First-principles data

intermediate of the gas-phase protolysis Pt(MeCp)(CH3)2I + HI → Pt(MeCp)(CH3)I2 + CH4, S = 0, reacting bonds present: only the original Pt-C and the newly formed H-C
functional: PW6B95-D3(BJ)//ωB97X-D3(BJ)
remark: not checked against measurements
relative enthalpy ΔH at 298 K (isolated reactants taken as zero): 79.2 kJ/mol

diamond-cubic Ge [Fd-3m], Ga on Ge's site next to interstitial H, at the measured lattice, charge 0, Cs but nearly C3v symmetry, local vibrational mode: the 3rd highest of 3
functional: r2SCAN
remark: less sure, as it changed much with one k-point
fraction of the mode's kinetic energy localized on the defect's H atom: 0.33
fraction of the mode's kinetic energy on a Ga atom 1.70 Å from the defect's H atom: 0.18
squared amplitude of the normalized mass-weighted eigenvector on a nearby Ge atom (larger value of 2 such atoms): 0.11
fraction of the mode's kinetic energy on a nearby Ge atom (smaller contribution of 2 such atoms): 0.10
fraction of the mode's kinetic energy on a Ge atom 1.57 Å from the defect's H atom: 0.03
angular deviation from ⟨110⟩ of the motion of the hydrogen atom in the defect: 16 degrees